First-principles data

PBEsol on HSE06 geometries predicts that Co on Ga's site in β-Ga2O3 (C2/m) (charge -1, spin 3/2, on the Ga site with 6 O at a mean 2.00 Å, about Cs symmetry, nucleus: Co with 6 O at 2.00 to 2.18 Å, part of the defect and with the most spin) (remark: not checked against measurements) has a ⁵⁹Co NQCC of -110 MHz.

PBEsol on HSE06 geometries predicts that cobalt on the indium site (Co(In)) in bixbyite indium(III) oxide (Ia-3, No. 206) (charge +1, spin 1/2, on the In site with 6 O at a mean 2.18 Å, about S6 symmetry, nucleus: Co with 6 O at 1.94 Å, part of the defect and with the most spin) (remark: not checked against measurements) has a ⁵⁹Co NQCC of 101 MHz.

PBEsol on HSE06 geometries gives cobalt on the silicon site (Co(Si)) in 4H-silicon carbide (P63mc, No. 186) (4H polytype, charge -2, spin 3/2, on the hexagonal site of Si, about C3v symmetry, nucleus: Co with 4 C at 2.02 to 2.03 Å, part of the defect and with the most spin) (remark: not checked against measurements) a ⁵⁹Co NQCC of 2.36 MHz.

r²SCAN on HSE06 geometries gives cobalt on the gallium site (Co(Ga)) in IGZO (P2/m, No. 10) (Ga and Zn ordered in rows, charge +1, spin 3/2, about Cs symmetry, nucleus: Co with 5 O at 1.84 to 1.96 Å, part of the defect and with the most spin) (remark: not checked against measurements; the ground state is unsure; the sign means little, as η is near 1) a ⁵⁹Co NQCC of 99.4 MHz.

HSE06 hybrid DFT gives C on Si's site next to interstitial Co in diamond cubic Si (Fd-3m) (charge 0, spin 1/2, about C2v symmetry, nucleus: Co with 9 Si at 2.34 to 2.66 Å, part of the defect and with the most spin) (remark: not checked against measurements) a ⁵⁹Co NQCC of -114 MHz and an asymmetry parameter of the electric-field-gradient (EFG) tensor of 0.22.